Mg2IrPtCu4 [I4/mmm] | SevenNet-l3i5 (machine-learned potential) | formation enthalpy -0.22 eV atom⁻¹
Ga4Cd [C2/m] | HSE06 (remark: doubtful: it includes the strain energy of another functional's geometry) | formation enthalpy 0.08 eV atom⁻¹
BeZnSe2 [Pmc21] | r²SCAN+SOC | formation enthalpy -0.87 eV atom⁻¹
K2Te5 [C2/m] | vdW-DF3-opt2 | formation enthalpy -0.54 eV atom⁻¹
Hf3Zr3C [P1] | LDA (remark: doubtful: it includes the strain energy of another functional's geometry) | formation enthalpy -0.20 eV atom⁻¹
ScAlSe2O6F2 [Pm] | r2SCAN | formation enthalpy -2.22 eV atom⁻¹
Sr2SiGeO6 [P2_1] | PBEsol | formation enthalpy -2.69 eV atom⁻¹
Sr2AuIn3 [Cm] | r²SCAN+SOC | formation enthalpy -0.67 eV atom⁻¹